{"formula": "clean Co(0001)", "case": "surface Co atom (bonded to 9 Co, and to O and C of the adsorbate; 0.1 Å above the adsorbate-free surface's top heavy atom) beside the adsorbed product of the step OMe* → O* + CH3* (earlier: OMe is adsorbed alone), coverage = 1.19/nm2", "xc": "r²SCAN+rVV10", "remark": "the product may have lower forms", "lower end of the Co–Co bond-length range [Å]": 2.41, "longest Co-Co bond distance [Å]": 2.54, "Co(surface)-O(adsorbate) bond distance [Å]": 1.93, "Co(surface)-C(adsorbate) bond distance [Å]": 2.25}